Simulation summary

PBEsol gives trigonal Sc2VN3 (P-3m1) a density of states within about 0.2 eV of the Fermi energy of 0.291 states/eV per atom.
LDA gives PdAuSn8 (C222) a density of states within about 0.2 eV of the Fermi energy of 0.383 states/eV per atom.
PBE predicts that D022 NbPd3 (I4/mmm) has a density of states within about 0.2 eV of the Fermi energy of 0.471 states/eV per atom and a mean Fermi velocity ⟨vF⟩ of 4.576 10⁵ m/s.
PBEsol predicts that a (11-20) slab of rhombohedral CdSnAs2 (R-3m) (slab thickness = 6.0 Å) has a density of states within about 0.2 eV of the Fermi energy of 0.777 states/eV per atom.
r2SCAN gives a (010) slab of orthorhombic Hf2TiCN2 (Imm2) (slab thickness = 11.3 Å) a density of states within about 0.2 eV of the Fermi energy of 0.348 states/eV per atom.
PBE+D3 predicts that a two-dimensional (2D) nanosheet of tetragonal CuSnO2 (P4mm) (N = 3 layers) (remark: doubtful: the k-mesh, or the interpolation on it, may be too coarse) has a density of states within about 0.2 eV of the Fermi energy of 0.323 states/eV per atom.
LDA (VWN) predicts that a (111) slab of L12 Ag3In (slab thickness = 4.9 Å) (remark: doubtful) has a density of states within about 0.2 eV of the Fermi energy of 0.303 states/eV per atom.
PBEsol gives the (0001) surface of D019 Ti3Sn (P63/mmc) (7.0 Å film) a density of states within about 0.2 eV of the Fermi energy of 1.989 states/eV per atom.
PBE predicts that a (11-20) slab of hexagonal ordered Hf0.5Zr0.5 (P-6m2) (slab thickness = 4.8 Å) has a density of states within about 0.2 eV of the Fermi energy of 1.291 states/eV per atom.
r2SCAN predicts that a (100) slab of tetragonal Ru3Ga (I4/mmm) (slab thickness = 3.7 Å) has a density of states within about 0.2 eV of the Fermi energy of 0.768 states/eV per atom.
PBEsol gives the (10-10) surface of hcp Ag (P63/mmc) (7.5 Å film) (remark: doubtful) a density of states within about 0.2 eV of the Fermi energy of 0.277 states/eV per atom.
PBEsol gives a (010) slab of orthorhombic TiPtSi2 (Pmn2_1) (slab thickness = 5.5 Å) a density of states within about 0.2 eV of the Fermi energy of 0.812 states/eV per atom.